PET-OMat-S (machine-learned potential) gives Hg4STe3 (P3m1) a volume of 34.4 Å3/atom.